With optB88-vdW//rev-vdW-DF2, we obtain for the reaction CH3* → CH2* + H* on Rh(211) precovered with 7.5 CH3 per nm² (1.07 nm² cell) (remark: the same calculation in rev-vdW-DF2 missed its lab check on clean surfaces' barriers; an adsorbed state may be short-lived; the layer rearranges into a higher form than its reference, and a lower one may exist) a reverse reaction barrier with respect to separately adsorbed products of 0.66 eV. Calculations on substitutional Sn on an Ga site with added H near the amorphous HfO2/amorphous InGa3Zn2O8 interface (1.2 Å into the amorphous InGa3Zn2O8 from interface 1) with HISS (remark: one site in one model; includes a wider rearrangement of the stack; not checked against measurements) yield a passivation energy with respect to molecular H2 for EF at midgap of amorphous InGa3Zn2O8 (exothermic < 0) of -2.18 eV. Calculations on an O vacancy with added H near the interface of amorphous HfO2 on monolayer MoS2 (1.1 Å into the amorphous HfO2 from interface 1) with HSE06+D3(BJ) (remark: one site in one model; the passivant doesn't stay bonded at the defect) yield a total spin magnetic moment (q = +3) of 0.00 Bohr magnetons, a closest-neighbor bond length of the H atom, to O, charge state +3 of 1.002 Å and an atomic charge of H in the intrinsic atomic orbital basis, charge state +3 of 0.37 e. Calculations on the reaction Ir(Me-amd)(CO)2* → Ir(Me-amd)(CO)* + CO* on Ir(111) precovered with 15.5 Zn per nm² (1.61 nm² cell, Me-amd: N,N'-dimethylacetamidinate) with RPBE//rev-vdW-DF2 (remark: the reactant is unbound in this method, so this means little) yield an intrinsic activation energy of the surface step, from the adsorbed reactant of 1.26 eV. Calculations on one He atom in amorphous Y2Si2O7 (at one cell's bottleneck, in a ring of 2 Y, 2 Si and 4 O atoms, centred 1.42 Å from the nearest atom of the undisturbed glass, closest contact He to O 2.04 Å) with transition-state theory on r²SCAN+rVV10 (remark: not checked against measurements; a learned potential made the glass; bonds of the glass change; uncertain by an order of magnitude or more; a real film may be far more permeable) yield a common logarithm of that cell's permeation coefficient in mol/(m s Pa) for a dilute gas at 25 °C of -37.3, a common logarithm of that cell's permeation coefficient in mol/(m s Pa) for a dilute gas at 200 °C of -28.5, a common logarithm of that cell's permeation coefficient in mol/(m s Pa) for a dilute gas at 400 °C of -24.0 and a common logarithm of that cell's permeation coefficient in mol/(m s Pa) for a dilute gas at 900 °C of -19.5. Calculations on gaseous SiH(OEt)2 (name: diethoxohydridosilicon) with G0W0@ωB97X-D3(BJ)//ωB97X-D3(BJ) (remark: not checked against measurements) yield an ionization energy of occupied level 1, counted from the highest, degenerate levels grouped of 7.9 eV, an ionization energy of occupied level 2, counted from the highest, degenerate levels grouped of 10.8 eV, an ionization energy of occupied level 3, counted from the highest, degenerate levels grouped of 11.0 eV, an ionization energy of occupied level 4, counted from the highest, degenerate levels grouped of 11.4 eV, an ionization energy of occupied level 5, counted from the highest, degenerate levels grouped of 11.6 eV and an ionization energy of occupied level 6, counted from the highest, degenerate levels grouped of 11.8 eV. Calculations on the Cu–Zn complex (Cu_i–Zn_Al) in alpha-Al2O3 [R-3c] (charge +1, spin 1/2, about C1 symmetry, nucleus: Al with 6 O at 1.83 to 1.97 Å and 1 Cu at 2.28 Å, 2.28 Å from the atom with the most spin) with hybrid DFT (HSE06) (remark: the isotropic part lacks core polarization) yield a smallest-magnitude principal value of the ²⁷Al hyperfine tensor of -3.21 MHz, a ²⁷Al principal hyperfine constant Aii (middle in magnitude) of -5.72 MHz and a largest-magnitude principal component of A(²⁷Al) of -6.25 MHz. With r²SCAN+rVV10//rev-vdW-DF2, we obtain for the reaction Hf(CH3)2(Cp)* → Hf(CH3)2* + (Cp)* on Hf/N-terminated HfN(100) (remark: the same calculation in rev-vdW-DF2 missed its lab check; a much lower path may exist; no saddle, and the path may rise further) an energy of the highest point on the proposed path relative to the adsorbed reactant of 2.08 eV. Calculations on N* on Ge(100)-(2×1) (1 SH + 1 H per dimer, all SH on the same side of the row) (coverage 0.78 per nm²) with r²SCAN+rVV10 (remark: at best metastable, as a reacted form is lower in r2SCAN+rVV10; a bond of the surface opens) yield an adsorbate charge state from Bader charge analysis (net charge, electron gain negative) of -1.23 e, an adsorption-induced change in vacuum level, ΔE_vac of 0.19 eV and an absolute Hirshfeld spin moment of the adsorbate of 0.52 Bohr magnetons. Calculations on the reaction Ru(PhEt)(chd)* → Ru(cyclo[C(CH2CH2)CHCHCHCHCH])(chd)* + H* on Ru(10-15) precovered with 11.8 H per nm² (1.69 nm² cell, PhEt: ethylbenzene, chd: 1,3-cyclohexadiene) with r²SCAN+rVV10//rev-vdW-DF2 (remark: the same calculation in rev-vdW-DF2 missed its lab check on clean surfaces' barriers) yield a TS energy shift, covered minus clean surface, gas-referenced of 2.10 eV. Calculations on the recoil ejection of MoO from the surface of monolayer of MoS2, then modified (S replaced by 2 O: 8.6 per nm²) (kick along the outward normal to the group MoO as a whole with ligands that it shared with its neighbours, which has 3 Mo-S, 3 Mo-O and 1 O-Mo bonds to the surface and whose Mo lies 3.35 Å below the highest atom, 1.40 nm² cell at 0 K) with RPBE on r²SCAN geometries (remark: not checked against measurements) yield an energy required to fully detach neutral MoO without re-optimisation of either fragment of 11.34 eV. With hybrid DFT (HSE06), we obtain for P on Ge's site next to a vacancy of Si in zinc-blende SiGe [F-43m] (an ordered alloy, net spin 2 μB at charge -1 and 1 μB at charge -2) (remark: the spin is unsure; such values missed their lab check) a relaxation energy in charge state -1, from the equilibrium geometry of charge state -2 of 0.16 eV, a Huang–Rhys factor for lattice relaxation after the charge-state change -2 → -1, evaluated in charge state -1 of 12, an effective mode energy in charge state -1, one-dimensional -1/-2 configuration coordinate of 14 meV, a relaxation energy in charge state -2, from the equilibrium geometry of charge state -1 of 0.15 eV, a Huang–Rhys factor for lattice relaxation after the charge-state change -1 → -2, evaluated in charge state -2 of 11 and an effective mode energy in charge state -2, one-dimensional -1/-2 configuration coordinate of 14 meV. With transition-state theory with Eckart tunneling on r²SCAN-D4//ωB97X-D3(BJ), we obtain for the gas-phase protolysis SiH2I2 + CH3C(O)OH → SiH2IOC(CH3)(O) + HI (remark: the same calculation in ωB97M-V missed its lab check on rates) a base-10 logarithm of the limiting high-pressure rate constant k∞ in cm³ molecule⁻¹ s⁻¹ at 100 °C of -20.8, a base-10 logarithm of the limiting high-pressure rate constant k∞ in cm³ molecule⁻¹ s⁻¹ at 200 °C of -19.6, a base-10 logarithm of the limiting high-pressure rate constant k∞ in cm³ molecule⁻¹ s⁻¹ at 300 °C of -18.8 and a base-10 logarithm of the limiting high-pressure rate constant k∞ in cm³ molecule⁻¹ s⁻¹ at 400 °C of -18.2. Calculations on one impact of a neutral 25 eV Ar atom on initially bare TiN(100), after 2.8 exchanges per nm² of N for 3 Cl (incident along the normal, aimed at a point 0.1 Å from the highest Ti atom, on a line that passes 0.10 Å from Ti at the top and 0.09 Å from N 1.9 Å below the top, slab at 0 K, depths below the host's highest atom, negative above it) with r²SCAN molecular dynamics (remark: one trajectory, not a mean) yield a potential energy change at 174 fs of 9.20 eV and a potential energy change at 258.2 fs of 9.87 eV. With harmonic transition-state theory on rev-vdW-DF2, we obtain for the ring-opening step cyclo[CCHCHCHCHCH]* -> CHCHCHCHCCH* on the W(110) surface (remark: this method missed its lab check on barriers) a base-10 logarithm of the forward reaction rate constant in s⁻¹ at 200 °C of 6.3, a base-10 logarithm of the forward reaction rate constant in s⁻¹ at 300 °C of 7.5, a base-10 logarithm of the forward reaction rate constant in s⁻¹ at 400 °C of 8.3 and a log10 of the reverse rate coefficient in s⁻¹ at 300 °C of -5.0. With hybrid DFT (HSE06), we obtain for a Co atom occupying a Zr lattice site in monoclinic ZrO2 [P21/c] (charge 0, spin 5/2, about C1 symmetry, nucleus: O with 1 Co at 2.07 Å and 3 Zr at 2.16 to 2.28 Å, 2.07 Å from the atom with the most spin) a ¹⁷O isotropic hyperfine coupling constant of -9.19 MHz, an axial component of the ¹⁷O hyperfine tensor, (A∥ − A_iso)/2 of -3.19 MHz, a ¹⁷O quadrupole coupling constant of -1.58 MHz, an electric field gradient asymmetry parameter of 0.39, an integrated spin magnetization in the atom's Voronoi volume of 0.119 electrons and a site-projected net spin of s character (PAW sphere) of 0.006 electrons.